1. IrAgGa6 in P-6m2, at 2 GPa: PBE electronic density of states near the Fermi level (within about 0.2 eV) 0.391 states/eV per atom